compound  system  method  remark  result
bare Si(100) slab with p(2×2) dimer buckling  C atom (bonded to O and W, and to Si of the surface) of intact adsorbed W(CO)6, adsorbed at a surface density of 0.85 × 10¹⁴ per cm²  r2SCAN on r2SCAN+rVV10 geometries  at best metastable, as a reacted form is lower; less sure, as electrons probably drifted into a level that the hole pulls down  Bader charge of C (with the core hole, counting its charge) -0.58 e; adsorbate's gain of Bader electrons with the core hole (which overstates the charge transfer) 0.45
O(2×2)/Ru(0001) surface with hcp-site O at 1/4 ML coverage  C atom (in C2H6Al; bonded to 3 H and Al, and to Ru of the surface) of reacted AlMe3 (split into C2H6Al (on O and Ru) and CH3 (on Ru)), adsorbed at a surface density of 0.99 × 10¹⁴ per cm²  r2SCAN on r2SCAN+rVV10 geometries  other products may be lower  Bader charge of C (ground state) -0.74 e; Bader charge of C (with the core hole, counting its charge) -1.39 e; adsorbate's gain of Bader electrons with the core hole (which overstates the charge transfer) 0.46
bare Mo(110)  C atom (bonded to 3 C and Ru; C-C 1.41 to 1.50 Å, C-Ru 2.20 Å; one of 2 alike) of intact adsorbed (2,4-dimethylpentadienyl)(ethylcyclopentadienyl)ruthenium, coverage 0.89 per nm²  r2SCAN on r2SCAN+rVV10 geometries  partly dissociated, with a bond stretched by over 18%  Bader charge of C (ground state) -0.09 e; Bader charge of C (with the core hole, counting its charge) -1.18 e; adsorbate's gain of Bader electrons with the core hole (which overstates the charge transfer) 0.88; range of the initial-state C 1s shifts over the like atoms (highest less lowest) 0.07 eV
(2×2)-O_fcc/Ir(111) at θ_O = 0.25  C atom (in CH; bonded to H, and to O and Ir of the surface) of reacted CH2 (split into CH (on Ir and O) and H (on Ir)), adsorbed at a surface density of 0.98 × 10¹⁴ per cm²  r2SCAN on r2SCAN+rVV10 geometries  other products may be lower  Bader charge of C (ground state) 0.73 e; Bader charge of C (with the core hole, counting its charge) -0.16 e; adsorbate's gain of Bader electrons with the core hole (which overstates the charge transfer) 1.58